Computed values

| formula | symmetry | system | method | remark | result |
|---|---|---|---|---|---|
| cubic KBaHgSb(110) surface | F-43m | t_film = 5.8 Å | HSE06 hybrid DFT | - | calculated minimum direct energy gap 1.549 eV |
| tetragonal ordered ZnS0.8Se0.2 | I-4 | - | r2SCAN meta-GGA | - | hole effective mass (harmonic mean over directions) 0.379 m₀ |
| trigonal Sr3As2 | P-3m1 | C-on-As substitution (C_As), 1 out of 12 | GGA-PBEsol | - | total magnetic moment per cell 1.002 μB; highest spin magnetic moment among all atomic sites 0.333 μB |
| baddeleyite (ZrO2) | - | (001) surface plane, t_film = 10.4 Å | r2SCAN meta-GGA | - | IP 7.33 eV |
| RuNi2Cu2Al5 | - | (110) film, about 8 Å thick (on the ordered crystal's own axes) | optB88-vdW | - | vacuum work function 4.96 eV |
| Y3Au2Al | P4/mmm | neutral B interstitial, 24-atom cell, from the pure elements | WC | doubtful: it includes the strain energy of another functional's geometry | E_form 0.62 eV |
| monoclinic Pb6Se2SBr6 | C2/m | - | DFT-LDA | - | hole effective mass (harmonic mean over directions) 0.516 m₀ |
| cubic CaCu7O12 | Im-3 | neutral Cu-site vacancy (V_Cu) (6-fold site), 40-atom simulation cell | SOGGA | - | density of states within about 0.4 eV of the Fermi energy 0.716 states/eV per atom |